| Formula | Symmetry | System | Theory | Result | measured |
|---|---|---|---|---|---|
| monoclinic GdGa₃O₆ | Cm | +3.6% biaxial strain in the (001) plane | PBE | magnetic moment per atom 0.70 μB per atom | - |
| ZnCdCl4 | - | sheet | HSE06 | calculated E_g 5.69 eV | - |
| LaYAl2O6 | R32 | +2.4% biaxial strain in the (0001) plane | PBE | ε_⊥ (normal to the (0001) plane) -1.075 % | - |
| 3R-tungsten disulphide | - | - | r2SCANh | calculated E_g 1.51 eV | optical gap = 2.07 eV (3R) |
| orthorhombic Ni₂SiO₅ | Cmc2₁ | - | PBE+U | maximum local spin moment 1.490 Bohr magnetons | - |
| rhombohedral InGaAsSb | R3m | +3.6% biaxial strain in the (0001) plane | MACE-MPA-0 (machine-learned potential) | elastic strain energy 22.21 meV/atom; mean in-plane stress (negative in compression) 3.221 GPa | - |
| orthorhombic CaMnSnO₄ | Imma | +1% uniaxial strain along [100] | rigid-ion Morse (force field) | volume per atom 13.9 Å³ per atom | - |
| GeHf2O6 | C222 | +1% biaxial strain in the (100) plane | PBE | lowest zone-centre optic mode frequency (negative when imaginary) 29.44 cm-1; average high-frequency dielectric constant 2.632; n_∞ (orientational average) 1.622 | - |